non-crystalline InGaZnO4 formed by cooling at 3 kelvin per picosecond, Zn atom (neighbours O at 1.97, 2.05, 2.14 and 2.32 Å; H at 1.65 Å; nearest metal Zn at 2.70 Å; 1.65 Å from the defect) at interstitial H (charge -1; as H on metal; nearest metals Zn at 1.6 Å, Zn at 1.8 Å, Ga at 3.0 Å, Zn at 3.4 Å and Zn at 3.4 Å) / HSE06 ΔSCF on r2SCAN geometries (remark: not checked against measurements; a learned potential made the glass; usually not the lowest form at this charge; includes a lasting rearrangement of the glass; without the cell's charged background, about 0.2 eV higher per unit of positive charge) / Zn 2p BE shift vs. mean Zn BE of the defect-free film: 0.15 eV